r2SCAN+rVV10 predicts that a single Rh adatom on monolayer 1T-SnS2 has a d_min(adatom–S) at the lowest-energy adsorption site of 2.28 Å, a perpendicular height over the clean surface's highest atom, in the most favorable site of 0.16 Å, a Bader charge at the preferred adsorption site of 0.16 e and a Hirshfeld spin moment (absolute value) of the adsorbed atom at its global-minimum adsorption site of 0.56 μ_B. r2SCAN+rVV10 gives a single Ru adatom on monolayer WS2 under 3% of biaxial tension a nearest-neighbor S distance at the saddle point of the minimum-barrier hop of 2.22 Å, an elevation above the unadsorbed surface's outermost atom at the activated state of the easiest hop of 1.22 Å, a Bader partial charge at the lowest-barrier hop's transition state of 0.45 e and an absolute Hirshfeld spin moment of the adatom at the saddle point of the easiest hop of 1.66 μ_B.